{"compound": "clean a-HfO2 surface", "system": "MoF6 adsorbed, 1.19 nm² cell", "method": "HSE06-D3(BJ)//r2SCAN+rVV10", "remark": "not checked against measurements; a lower, reacted state exists; includes a rearrangement of the surface; one patch of a glass that a learned potential made", "non-dissociative adsorption energy (negative if bound) [eV]": -3.00}
{"compound": "bare Ru(0001)", "system": "dimethylbis(methylcyclopentadienyl)hafnium adsorbed on a full inhibitor layer of aniline (bound by aniline → C6H6N* + ½ H2; 1.9 per nm²), 1.57 nm² cell", "method": "r2SCAN+rVV10", "remark": "not checked against measurements", "non-dissociative adsorption energy (negative if bound) [eV]": -1.04}
{"compound": "pristine (100) surface of TiN", "system": "Mo(CO)6 adsorbed on a full inhibitor layer of acetic acid (bound by AcOH → C2H3O2* + ½ H2; 5.6 per nm²), less one molecule per cell,, 1.78 nm² cell", "method": "r2SCAN+rVV10", "remark": "not checked against measurements", "non-dissociative adsorption energy (negative if bound) [eV]": -1.02}
{"compound": "clean Cu(111)", "system": "bis(ethylcyclopentadienyl)ruthenium adsorbed on a full inhibitor layer of butanoic acid (bound by nPrCOOH → C4H7O2* + ½ H2; 6.1 per nm²), 1.48 nm² cell", "method": "r2SCAN+rVV10", "remark": "not checked against measurements", "non-dissociative adsorption energy (negative if bound) [eV]": -0.52}